r2SCANh gives Bi12In19ReO48 in C2 (remark: the magnetic order is undecided) a maximum on-site magnetic moment of 0.79 Bohr magnetons and a saturation magnetic polarisation J_s of 0.02 T.

r2SCAN predicts that Cu2Ti6O13 in C2/m has a B_0 of 175 GPa.

r2SCAN gives the Mg3BeGa5 (02-21) surface in P321 a surface energy of 0.95 J/m2.

r2SCAN+U, at the ground state's structure gives dicalcium aluminate in Ima2 an estimated depth of the Ce³⁺ 5d level below the conduction band edge of 0.21 eV.